First-principles data

Q: What does DFT-r2SCAN give for the point defect Co(In) in In1 Pd3 [Pm-3m, no. 221] (1/8 substitution) (remark: doubtful: a missing or small moment may come from starting with too little spin, or none)?
A: The density of states within about 0.4 eV of the Fermi level is 0.874 states/eV per atom.

Task: estimate the DFT-HSE06 result for Nb2CuC [P63/mmc].
Answer: calculated band gap 0.0 eV

Task: estimate the DFT-HSE06 result for the neutral point defect V(In) (site 3 of 5) in ordered In0.625Ga0.125Al0.25As [Pm, no. 6] (32-site supercell) (remark: doubtful: the moment doesn't fit the electron count, so bands are partly filled on this k-mesh).
Answer: calculated gap between filled and empty levels 0.000 eV, net spin moment of the cell 2.001 μB and largest spin moment on one atom 0.399 μB

Q: What does DFT-PBEsol give for Zn substituting for Al (site 2 of 2) in InAlO3 [R3] (1 in 8)?
A: The lattice constant a is 5.112 Å, the lattice constant c is 14.93 Å, the mean distance from the doped site to its 6 nearest neighbours is 2.093 Å and the change in volume per atom is 0.785 %.